Simulation summary

At the MACE-MPA-0 (machine-learned potential) level, monoclinic K3Tl2InO6 (C2/m) shows a volume of 16 Å³/atom.